| crystal | symmetry | system | measured | functional | remark | result |
|---|---|---|---|---|---|---|
| InGa3SbAs3 | Amm2, No. 38 | - | - | SevenNet-0 (machine-learned potential) | - | atomic volume 26.7 Å3/atom |
| Sr3Sc2O6 | I4/mmm | -2.4% biaxial strain in the (001) plane | - | hybrid DFT (HSE06) | - | computed minimum direct energy gap 3.954 eV |
| Li2CaI4 | C2/m | - | - | DD-RSH-CAM+SOC | - | computed electronic band gap 6.09 eV |
| K4Pd2TeSe3 | Cm, No. 8 | - | - | DFT (PBEsol) | doubtful | average high-frequency dielectric constant 7.107; orientationally averaged refractive index in the long-wavelength limit 2.666 |
| SnGe8Si3 | P3m1, No. 156 | - | - | DFT (r2SCAN) | - | lattice parameter a 4.006 Å; cell length c 19.88 Å; density 4.712 g/cm3; mean nearest-neighbour distance 2.440 Å |
| PtS2 (platinum disulphide) | P6_3mc, No. 186 | +1.6% biaxial strain in the (0001) plane, other dimensions held | - | DFT (LDA) | - | computed minimum direct energy gap 0.897 eV |
| magnesium lead tin sulfide MgPb2SnS4 | C2/m, No. 12 | - | - | PET-OMat-S (machine-learned potential) | - | softest optical mode frequency at q = 0 (negative if unstable) 47.59 cm-1 |
| MgSe2 | R-3m | +2.4% biaxial strain in the (0001) plane | - | SCAN | - | atomic volume 25.5 Å3/atom |
| BaAsO3 | Fm-3m, No. 225 | - | - | DFT (LDA) | - | computed minimum direct energy gap 1.634 eV |
| LaSi2 (lanthanum disilicide) | P6/mmm, No. 191 | - | LaSi2 (I41/amd): formation enthalpy -44.4 kcal/mol (298 K) | hybrid DFT (HSE06) | doubtful: it includes the strain energy of another functional's geometry | formation energy per atom -0.66 eV atom⁻¹ |
| Y2Ir2In | Immm | - | - | PET-OMat-S (machine-learned potential) | - | atomic volume 21.7 Å3/atom |
| tantalum niobium vanadium nitride Ta2Nb2VN5 | P-6m2, No. 187 | - | - | DFT (r2SCAN) | - | lattice parameter a 2.913 Å; cell length c 14.16 Å; density 10.67 g/cm3; mean nearest-neighbour distance 2.188 Å |